LC-ωPBE-D3(BJ)/SMD//B3LYP-D4 with no outer waters and a literature proton hydration energy gives the proton dissociation step [Ir(NH₃)(H₂O)₅]^3+ <=> [Ir(NH₃)(OH)(H₂O)₄]^2+ + H^+ in water (remark: the same calculation in ωB97M-V/SMD missed its lab check; the method's mean absolute error on like measurements is 4.1 log units) a −log₁₀ K_a (T = 25 °C) of 0.0.
DFT (r2SCAN) gives As(Ge)–V(O) in argutite (GeO₂) (lowest formation energy configuration for each q) (remark: the pair may not be bound; not checked against measurements) a relaxation volume in charge state +3 with the Fermi level at the valence band maximum of 5.1 Å³, an Ω_rel for q = +3 with E_F at the conduction-band minimum of 29.8 Å³, a dE_f/dε_∥ ((001) biaxial strain, tension positive, charge state +3, E_F = E_VBM) of -116 meV/% and a strain derivative of the defect formation energy under uniaxial tension along [100], charge state +3, Fermi level at the VBM of -31 meV/%.
r²SCAN-D4//ωB97X-D3(BJ) gives the gas-phase dissociative ionization e⁻ + BCl2(NHMe) → BCl(NHMe)⁺ + Cl + 2 e⁻ (remark: not checked against measurements) a minimum energy thermochemically required for the reaction at 0 K of 11.79 eV.
LAK on r²SCAN geometries gives an In atom (neighbours O at 2.07, 2.14, 2.15, 2.18 and 2.28 Å; H at 2.30 Å; nearest metal Zn at 2.97 Å; 2.3 Å from the defect) at an O vacancy holding two H (charge +1; as two H on metals; the missing O was bonded to 1 In and 3 Zn; nearest metals Zn at 1.9 Å, Zn at 2.1 Å, Zn at 2.2 Å, In at 2.4 Å and Zn at 3.0 Å) in amorphous In-Zn oxide (In:Zn = 1:3) (remark: a learned potential made the glass; the structure isn't a minimum in HSE06; this form is never the stable one in HSE06) a local s spin magnetization inside the PAW sphere of -0.001 electrons, a p-orbital spin population in the atom's PAW sphere of 0.000 electrons and a d-orbital spin population in the atom's PAW sphere of 0.002 electrons.
B2GP-PLYP-D3(BJ)//ωB97X-D3(BJ) predicts that gaseous InH2I (name: dihydridoiodoindium) (remark: not checked against measurements; probably a little low, as the bonds to iodine come out too short) has an E(neutral) − E(anion) with both at the neutral equilibrium geometry of 0.50 eV and a vertical detachment energy of the anion of 1.96 eV.
harmonic transition-state theory on r²SCAN+rVV10//rev-vdW-DF2 predicts that the reaction W(N(CH3)2)2* + H* → W(N(CH3)2)* + HN(CH3)2* on W(110) (remark: the same calculation in rev-vdW-DF2 missed its lab check on barriers; no saddle was found on the path) has a log₁₀(k_1/s⁻¹), forward step, per site with θ = 1 for each adsorbed reactant, T = 200 °C of -11.9, a log₁₀(k_1/s⁻¹), forward step, per site with θ = 1 for each adsorbed reactant, T = 300 °C of -7.3, a log₁₀(k_1/s⁻¹), forward step, per site with θ = 1 for each adsorbed reactant, T = 400 °C of -4.0 and a log10 k_b (s⁻¹ per site, unit coverages) at 300 °C of 8.7.
LAK on r²SCAN geometries gives an O atom (bonded to 3 In and 1 Zn; 3.37 Å from the defect) at an O vacancy (charge +2; the missing O was bonded to 1 In, 1 Ga and 1 Zn; nearest metals Zn at 2.4 Å, In at 2.5 Å, Ga at 2.7 Å, Zn at 3.0 Å and In at 3.2 Å) in amorphous InGaZnO₄ with a low mass density of 5.53 g cm⁻³ (remark: such values missed their lab check; a learned potential made the glass) a ¹⁷O NMR quadrupolar coupling parameter C_Q of -1.66 MHz.
HSE06 ΔSCF on r²SCAN geometries gives an In atom (neighbours O at 2.12, 2.16, 2.16 and 2.22 Å; H at 1.79 Å; nearest metal In at 3.23 Å; 1.79 Å from the defect) at an O vacancy holding one H (charge -1; as H on metal; the missing O was bonded to 2 In, 1 Ga and 1 Zn; nearest metals Ga at 2.1 Å, In at 2.1 Å, Zn at 2.4 Å, In at 2.5 Å and In at 3.6 Å) in amorphous InGaZnO_x (In/Ga/Zn molar ratio 3/2/1) (remark: not checked against measurements; a learned potential made the glass; metals trap two of the electrons, and in HSE06 such forms are almost never as stable as charge +1; includes a lasting rearrangement of the glass; without the cell's charged background, about 0.2 eV higher per unit of positive charge) a ΔBE(In 3d) relative to the In mean in the defect-free film of -0.29 eV.
transition-state theory on ωB97M-V//r²SCAN+rVV10 gives the reaction O-H* + HfCpCl3 → O-HfCl3* + CpH (HfCpCl3 = trichloro(cyclopentadienyl)hafnium) on amorphous Al2O3 with 7.2 OH per nm² (1.11 nm² cell, gas at 10 Pa) (remark: r2SCAN+rVV10 missed its lab check on sticking probabilities; a higher saddle may lie on the way; includes a surface proton's move; one patch of a glass that a learned potential made; other bonds change too; the slab has a lower form; with estimated vibrations) a log10 k_fwd (k_fwd in s⁻¹, adsorbed reactant) at 250 °C of -0.8.
PBEsol ΔSCF on r²SCAN+rVV10 geometries predicts that a surface Hf atom (bonded to 7 O; 1.6 Å below the adsorbate-free surface's top heavy atom) beside reacted HF (split into F (on Hf) and H (on O)) on surface-hydroxylated m-HfO₂(1̄11) (2.3 OH_t and 2.3 OH_br per nm²) (adsorbate coverage of 0.76 per nm²) (remark: its lab check passed, but had no case like this; its calibration, in a metal, may not carry over; other products may be lower; less sure for a transition metal in a compound) has a Hf 4f7/2 core ionization energy (relative to the vacuum level of the surface with no adsorbate, calibrated using one experimental peak) of 21.26 eV.
transition-state theory on optB88-vdW//r²SCAN+rVV10 predicts that methoxo(methyl)bis(methylcyclopentadienyl)hafnium adsorbed on a full inhibitor layer of acetylacetone (enol) (bound by Hacac → C5H7O2* + ½ H2; 2.7 per nm²), less one molecule per cell, on bare Cu(111) (1.48 nm² cell, gas at 10 Pa) (remark: not checked against measurements; with estimated vibrations) has a log10(equilibrium coverage) of the molecularly adsorbed species at 250 °C, as a fraction of sites and with reactions neglected of -2.9.
HSE06-D3(BJ)//r²SCAN+rVV10 with a CCSD(T) cluster correction gives the etch step (*Ge)GeCl3 → *GeCl + GeCl2(g) (GeCl2 leaving; once the site has reacted with 2 HCl) on Ge(100)-(2×1), with one Cl on each dimer atom (1.28 nm² cell) (remark: r2SCAN+rVV10 missed its lab check on desorption; includes the strain of a crowded layer) an overall reaction energy to the desorbed products of 0.66 eV and an E_des(product) of 0.51 eV.
HSE06 on r²SCAN geometries gives InGaZnO4 (R3m) with Al on 25% of the Ga sites (3.1×10²¹ cm⁻³) (crystal with Ga and Zn in separate layers, periodic array of neutral dopants, at the undoped r2SCAN lattice, no spin-orbit coupling) (remark: not checked against measurements) a conduction band velocity renormalization v/v_undoped at the nominal Fermi level for one electron per dopant (corrected for Brillouin-zone folding) of 0.99, a spectral weight of the unfolded conduction band at the level corresponding to one electron per dopant of 98 %, a relative Al weight in conduction-band states at the one-electron-per-dopant filling level of 1.4 % and a pre-doping CB weight on the replaced atom at E_F for 1 e⁻ per dopant of 4.3 %.
r²SCAN on HSE06 geometries predicts that Zn(Si)–Cᵢ in Si (charge -1, spin 1/2, about C2v symmetry, nucleus: Si with 1 Zn at 2.29 Å and 3 Si at 2.32 to 2.33 Å, 3.5 Å from the atom with the most spin, mean of 2 alike) (remark: a lower, rearranged state exists) has an integrated spin magnetization in the atom's Voronoi volume of 0.034 electrons.
B2GP-PLYP-D3(BJ)//ωB97X-D3(BJ) gives the gas-phase ion-pair formation e⁻ + PH2(OMe) → PH(OMe)⁺ + H⁻ + e⁻ (remark: not checked against measurements) a minimum energy thermochemically required for the reaction at 0 K of 10.52 eV.
r²SCAN + Boltzmann transport with a constant mean free path predicts that orthorhombic Pd₂LuGe (space group No. 62) (r2SCAN-relaxed structure, c < b < a) (remark: this method missed its lab check; the bands' parts of the mean Hall coefficient nearly cancel, so unequal scattering could change even its sign) has a normal Hall coefficient at 295 K (low field along a, negative for n-type conduction) of -2.08 ×10⁻¹⁰ m³/C, a low-field ordinary Hall constant at 295 K for a field applied along the b direction (positive if hole-like) of -2.42 ×10⁻¹⁰ m³/C, an ordinary weak-field Hall coefficient at 295 K with the field along the c axis (negative for electron-like carriers) of -10.8 ×10⁻¹⁰ m³/C and a directionally averaged low-field Hall coefficient R_0 at T = 295 K of -5.11 ×10⁻¹⁰ m³/C.
harmonic transition-state theory on r²SCAN+rVV10//rev-vdW-DF2 predicts that the elementary step AlH₂(CH₃)* + * → AlH(CH₃)* + H* on Al₃Ta(110) with Al termination (remark: the same calculation in rev-vdW-DF2 missed its lab check on barriers) has a log10(k_f/s⁻¹) at 200 °C of 5.8, a log10(k_f/s⁻¹) at 300 °C of 7.2, a log10(k_f/s⁻¹) at 400 °C of 8.2 and a log10 γ at 300 °C, γ = reaction probability per gas-surface collision of 0.0.
r²SCAN-D4//ωB97X-D3(BJ) gives the gas-phase dissociative ionization e⁻ + BBr3(NCMe) → BBr2(NCMe) + Br⁺ + 2 e⁻ (NCMe: acetonitrile) (remark: not checked against measurements) a minimum energy thermochemically required for the reaction at 0 K of 14.54 eV.
TASK predicts that orthorhombic LuSi (space group No. 63) (remark: not checked against measurements) has a Sharvin conductance per unit area through the (001) plane of 0.758 ×10¹⁵ S/m², a Sharvin conductance per unit area through the (100) plane of 0.217 ×10¹⁵ S/m², a Sharvin conductance per unit area through the (010) plane of 0.293 ×10¹⁵ S/m², a Sharvin conductance per unit area through the (110) plane of 0.234 ×10¹⁵ S/m², a Sharvin conductance per unit area through the (101) plane of 0.582 ×10¹⁵ S/m² and a Sharvin conductance per unit area through the (011) plane of 0.716 ×10¹⁵ S/m².
hybrid DFT (HSE06) gives Cl-decorated O vacancy near the interface of amorphous SiO₂ on amorphous InGaZnO₄ (interface model 2) (6.6 Å deep in a-InGaZnO₄, measured from interface 1) (remark: one site in one model) a net spin magnetic moment in charge state +1 of 0.00 Bohr magnetons, a nearest-neighbor distance of the Cl atom, to Ga, charge state +1 of 2.256 Å and a Q(Cl) from IAO analysis, charge state +1 of -0.11 e.
DFT (LDA) predicts that polar orthorhombic ZrO₂ with Si substituting for 6.25% of the cations ((111)-oriented film at 0% biaxial strain, single Zr₃₀Si₂O₆₄ special quasirandom structure) (remark: not checked against measurements) has a unit-cell parameter a of 5.225 Å, a cell parameter b of 5.004 Å and a c-axis lattice parameter of 5.004 Å.
optB88-vdW//rev-vdW-DF2 predicts that the reaction Ni(CH3C(O)CHC(CH2)O)* → Ni* + CH3C(O)CHC(CH2)O* on Ni(111) (remark: this method puts whole depositions too far uphill) has an energy change of the surface reaction, each species adsorbed on its own of 0.65 eV.
scalar-relativistic PBE0 gives an isolated pair of neutral Si and La atoms (lowest electronic state found, head-on collision, by centre-of-mass energy) (remark: not checked against measurements) a distance of closest approach r_0 at E = 1 eV of 1.884 Å, a distance of closest approach r_0 at E = 3 eV of 1.801 Å, a distance of closest approach r_0 at E = 10 eV of 1.626 Å, a distance of closest approach r_0 at E = 30 eV of 1.401 Å, a distance of closest approach r_0 at E = 100 eV of 1.106 Å and a distance of closest approach r_0 at E = 300 eV of 0.809 Å.
r²SCAN with semicore states gives a Ga atom (bonded to 4 O at 1.84 to 1.87 Å) in amorphous In-Ga-Zn oxide (In:Ga:Zn = 2:2:1) (defect-free, quenched sample 7) (remark: such values missed their lab check; a learned potential made the glass) a ⁷¹Ga C_Q of -13.3 MHz.
r²SCAN+rVV10 gives polar orthorhombic (Pca21) Hf0.5Zr0.5O2 with Mg on 3.12% of the cation sites and compensating vacancies on 1.56% of the O sites ((111) film at +3% biaxial strain, one quasi-random Zr16Hf15MgO63 cell, uniform polarization reversal with oxygen crossing the cation planes, through Pbcm) (remark: not checked against measurements) a polarization reversal barrier of 161.4 meV per formula unit, a relative energy of the reversed state (initial state = 0, dopants not redistributed) of -3.6 meV per formula unit, a spontaneous polarization P_s (half the switched charge along c) of 73.5 μC/cm² and an OOP spontaneous polarization of 41.3 μC/cm².
ωB97M-V//ωB97X-D3(BJ) predicts that P⁺ production from gas-phase PO⁺ by loss of atomic oxygen (remark: not checked against measurements) has a fragmentation energy at 0 K of 8.18 eV.
PBEsol on HSE06 geometries predicts that Mg(Si)–O(N) in β-Si₃N₄ (charge 0, spin 1/2, on the N site with 3 Si at a mean 1.74 Å, about C1 symmetry, nucleus: Si with 4 N at 1.72 to 1.74 Å, 1.74 Å from the atom with the most spin, the lower in isotropic coupling's size of 2 such) has an integrated spin magnetization in the atom's Voronoi volume of 0.006 electrons.
B3LYP-D4/C-PCM gives the aqueous oxidation of the Si-Si bond of Si(OH)-Si across the dimer of a nine-atom cage cut from Si(100) and capped with H (a cluster model of silicon) by H2O2 (3 further explicit waters, etchant at 1 mol/L, multistep oxidation) (remark: this method missed its lab check) a free energy difference at 25 °C between the two points that fix the ωB97M-V barrier (upper minus lower) of 88.4 kJ/mol.
hybrid DFT (HSE06) predicts that a Rh(Ga) center in GaN (net magnetization 2 μB (q = 0), 3 μB (q = -1)) (remark: from an extrapolated curve; such barriers missed their lab check, and real ones can be far lower) has a classical activation energy for hole capture at charge -1, from the CC diagram of 0.79 eV.
r²SCAN ΔSCF predicts that a Ga atom (neighbours O at 1.90, 1.96, 1.99 and 2.17 Å; H at 1.67 Å; nearest metal Ga at 3.05 Å; 1.67 Å from the defect) at an O vacancy holding one H (charge +1; as H on metal; the missing O was bonded to 1 In and 2 Ga; nearest metals Ga at 1.8 Å, Ga at 2.2 Å, In at 2.5 Å, Ga at 2.8 Å and In at 3.6 Å) in amorphous In-Ga oxide (In:Ga = 1:1) (remark: not checked against measurements; a learned potential made the glass; without the cell's charged background, about 0.2 eV higher per unit of positive charge) has a ΔBE(Ga 2p) relative to the Ga mean in the defect-free film of 0.01 eV.
ωB97X-D3(BJ) predicts that the product complex of the gas-phase ligand exchange NbF5 + Al(N(CH3)2)3 → Nb(N(CH3)2)F4 + Al(N(CH3)2)2F (singlet state) has a r(Nb–F) of the scissile bond of 4.19 Å, a Mayer bond order (MBO) of the Nb–F bond cleaved during the reaction of 0.00, a r(Al–N) of the scissile bond of 1.93 Å, a Mayer bond order (MBO) of the Al–N bond cleaved during the reaction of 0.61, a r(Nb–N) for the bond made in the reaction of 2.20 Å and a Mayer bond order (MBO) of the Nb–N bond created during the reaction of 0.60.
PBEsol on r²SCAN geometries gives V on Mo's site at the stacking fault on (110) in MoSi2 (space group I4/mmm) (with a shift of 1/4[1-11]) (remark: not checked against measurements) a ΔE_seg (site adjacent to the fault plane, nearest position, negative = segregation favored) of -0.121 eV.